First-principles data

At the DFT-r2SCAN level, IrInSn (F4̄3m) shows a lightness in the CIE L*a*b* color space of 71, a colour parameter a* of -1, a CIELAB b* of 1 and a CIELAB chroma C* of 2. According to DFT-r2SCAN, Pd₈Sn₂P (C2/m) has a lightness in the CIE L*a*b* color space of 79, a colour parameter a* of -1, a CIELAB b* of 4 and a CIELAB chroma C* of 4. According to DFT-r2SCAN, Sc6RuPt5 (Cmmm) has a lightness in the CIE L*a*b* color space of 74, a colour parameter a* of 5, a CIELAB b* of 21 and a CIELAB chroma C* of 21. At the DFT-r2SCAN level, ZrPd14In (P4/mmm) shows a lightness in the CIE L*a*b* color space of 82, a colour parameter a* of 1, a CIELAB b* of 1 and a CIELAB chroma C* of 1. At the DFT-r2SCAN level, Mg₂Ir₅AlSi₂ (P4/mbm) shows a lightness in the CIE L*a*b* color space of 78, a colour parameter a* of -1, a CIELAB b* of 10 and a CIELAB chroma C* of 10. At the DFT-r2SCAN level, MoPt (Amm2) shows a lightness in the CIE L*a*b* color space of 83, a colour parameter a* of 0.00, a CIELAB b* of -1 and a CIELAB chroma C* of 1. At the DFT-r2SCAN level, Ta4RhPt3 (C2/m) shows a lightness in the CIE L*a*b* color space of 82, a colour parameter a* of -2, a CIELAB b* of 4 and a CIELAB chroma C* of 4. At the r²SCAN+rVV10 level, SrBiSb (Cmcm) shows a lightness in the CIE L*a*b* color space of 77, a colour parameter a* of 5, a CIELAB b* of 8 and a CIELAB chroma C* of 10. At the DFT-r2SCAN level, Sc4AuGa3 (P4/mmm) shows a lightness in the CIE L*a*b* color space of 80, a colour parameter a* of -1, a CIELAB b* of 4 and a CIELAB chroma C* of 4. At the DFT-r2SCAN level, ScPdCu₄ (F4̄3m) shows a lightness in the CIE L*a*b* color space of 78, a colour parameter a* of 2, a CIELAB b* of -4 and a CIELAB chroma C* of 4. At the DFT-r2SCAN level, Cu₈Ge₃ (C2/m) shows a lightness in the CIE L*a*b* color space of 86, a colour parameter a* of 2, a CIELAB b* of 9 and a CIELAB chroma C* of 9. At the DFT-r2SCAN level, CaAg₂SnSe₄ (Imma) shows a lightness in the CIE L*a*b* color space of 64, a colour parameter a* of -3, a CIELAB b* of 4 and a CIELAB chroma C* of 5. At the DFT-r2SCAN level, RhCu (P4/nmm) shows a lightness in the CIE L*a*b* color space of 87, a colour parameter a* of 0.00, a CIELAB b* of 2 and a CIELAB chroma C* of 2. According to DFT-r2SCAN, VMn₃Rh₄ (Pmmm) has a lightness in the CIE L*a*b* color space of 82, a colour parameter a* of 0.00, a CIELAB b* of 4 and a CIELAB chroma C* of 4. At the DFT-r2SCAN level, Ta₄AlC₃ MAX phase shows a lightness in the CIE L*a*b* color space of 75, a colour parameter a* of 5, a CIELAB b* of 7 and a CIELAB chroma C* of 8. According to DFT-r2SCAN, SrPtSn₂ (Immm) has a lightness in the CIE L*a*b* color space of 74, a colour parameter a* of 1, a CIELAB b* of 2 and a CIELAB chroma C* of 2.